Computed values

At the r²SCAN level, P on the Sc site at the Σ5 (210)[001] symmetric tilt grain boundary of L1_2 Al3Sc (segregant areal density 0.89 nm^-2) (remark: not checked against measurements) shows a segregation energy relative to the equivalent site in bulk Al3Sc (negative if bound), most stable site of -1.46 eV.